First-principles data

compound & space group & system & method & remark & result \\
\hline
SiCl$_4$ adsorbed on AlN(0001) with 3/4 ML F (three F per four top Al atoms) & - & coverage 1.00 per nm², reacted: split into SiCl3 (on F) and Cl (on Al), 1 Si-Cl bond opened & ωB97M-V//r2SCAN+rVV10 & not checked against measurements; the slab has an unscreened polarization field; other products may be lower & reactive adsorption energy E$_{ads}$ vs. gas-phase adsorbate (more negative = stronger binding) -1.70 eV \\
cubic AlNi & Pm$\bar{3}$m, no. 221 & APB on (110), 1/2[1$\bar{1}$1] shift plus lateral slip off the ideal position, compressed 3% perpendicular to the plane, including work done against that constant load & PBEsol on r2SCAN geometries & the same calculation in r2SCAN missed its lab check & fault energy per unit area 609 mJ/m² \\
CH$_3$F/CoAl(110) with mixed Al/Co termination & - & - & rev-vdW-DF2 & this method missed its lab check on binding energies & Gibbs adsorption energy within the harmonic approximation at 200 °C and 10 Pa 0.77 eV; Gibbs adsorption energy within the harmonic approximation at 300 °C and 10 Pa 0.96 eV; Gibbs adsorption energy within the harmonic approximation at 400 °C and 10 Pa 1.15 eV \\
β-Si$_3$N$_4$(0001) with surface densities of 6.0 nm⁻² for OH and 6.0 nm⁻² for NH & - & band of the bend of NH bonded to two Si (mixed with the torsion of OH bonded to Si; bend of OH bonded to Si; the lower in wavenumber of 2 such; 9 modes per cell), 1.5 nm² surface cell & r2SCAN+rVV10 & - & portion of the band attributable to the stated motion 72 % \\
amorphous TiO2 with 4.1 OH per nm² & - & reaction O-H* + Hf(NMe2)4 → O-Hf(NMe2)3* + HNMe2 (Hf(NMe2)4 = tetrakis(dimethylamido)hafnium) at a full inhibitor layer of trimethoxy(propyl)silane (bound by Si(nPr)(OMe)3 + H* → SiC5H13O2* + CH4O; 2.0 per nm²), less one molecule per cell,, 1.46 nm² cell, gas at 10 Pa & transition-state theory on HSE06-D3(BJ)//r2SCAN+rVV10 & not checked against measurements; from a constrained structure, not a true saddle; one patch of a glass that a learned potential made; with estimated vibrations & log10 of the net rate per site in s⁻¹ at 150 °C, ignoring competing reactions 3.9; log10 of the net rate per site in s⁻¹ at 250 °C, ignoring competing reactions 2.3; log10 of the net rate per site in s⁻¹ at 350 °C, ignoring competing reactions 1.0 \\
glassy InGaZnO$_4$ & - & In atom (with a share of the trapped electrons; neighbours O at 2.09, 2.19, 2.24, 2.42 and 2.45 Å; nearest metal Zn at 2.76 Å; 4.7 Å from the defect) at interstitial H (charge -1; as a hydroxyl; nearest metals Zn at 2.4 Å, Ga at 2.5 Å, Ga at 2.7 Å, Zn at 2.9 Å and Zn at 2.9 Å) & r²SCAN & a learned potential made the glass; it may ionize in a larger cell; metals trap two of the electrons, and in HSE06 such forms are almost never as stable as charge +1 & number of s electrons gained within the atom's sphere on introducing the defect 0.12 \\
elementary step *N$_2$H$_4$ → 2 *NH$_2$ on Ir(111) in the presence of 3.9 preadsorbed NH species per nm² & - & supercell area of 1.03 nm² & RPBE//rev-vdW-DF2 & the layer has a lower arrangement that the search missed; the search may have missed a lower arrangement of the layer; any barrier to entering the layer is left out & saddle-point energy with respect to the gaseous reactant 0.15 eV \\
wurtzite AlN with In on 33.3% of the cation sites & - & (0001) film at +3% biaxial strain, one quasi-random Al32In16N48 cell, lowest unconstrained path found for polarization reversal in 48 formula units & r²SCAN & not checked against measurements & ΔE$_{sw}$ (switching barrier) 79.1 meV per formula unit \\
one Re adatom on free-standing monolayer 1H-MoS$_2$ with a 21.8° pentagon-heptagon tilt boundary containing Mo-Mo bonds & - & adatom binding site, substrate supercell of 120 atoms & r2SCAN+rVV10 & the cell has a second, opposite boundary & highest occupied level relative to vacuum on the atom side -5.41 eV; LUMO energy relative to the vacuum level on the atom's side -5.18 eV \\
bare Mo(110) versus amorphous SiO2 with 4.1 OH per nm² & - & initial uptake of MoOCl4 after the inhibitor (dimethylamino)trimethylsilane (100 Pa; a layer with a one-molecule gap in each cell wherever it stays), precursor at 10 Pa & transition-state theory on rev-vdW-DF2//r2SCAN+rVV10 (no better than guessing on published processes) & this method missed its lab check on sticking probabilities; first steps on ideal surfaces, not a film's selectivity; one patch of a glass that a learned potential made; the slab has a lower form; this approach missed its lab check on selectivity; uptake on Mo(110) may be too high & log10 of the ratio of the uptake rate on Mo(110) to that on SiO$_2$ at 250 °C 8.7 \\
reaction Ir(CH$_2$CHCH$_2$)(CO)$_3$* → Ir(CH$_2$CHCH$_2$)(CO)$_2$* + CO* on Si-terminated IrSi(011) (axes b < a < c) & - & - & harmonic transition-state theory on optB88-vdW//rev-vdW-DF2 & the same calculation in rev-vdW-DF2 missed its lab check on barriers & log₁₀ of the forward rate constant k$_f$ (s⁻¹) at 200 °C 12.7; log₁₀ of the forward rate constant k$_f$ (s⁻¹) at 300 °C 13.0; log₁₀ of the forward rate constant k$_f$ (s⁻¹) at 400 °C 13.1; log10 of the backward rate constant in site⁻¹ s⁻¹ at 300 °C and unit coverages 6.2; log10 of the fraction of gas-phase collisions with the surface that lead to reaction at 300 °C 0.0 \\
one platinum atom on free-standing graphene with a six-atom hole (one ring) whose 6 rim atoms are replaced by oxygen & - & adatom binding site, substrate supercell of 66 atoms & r2SCAN+rVV10 & - & adatom-side work function 4.13 eV \\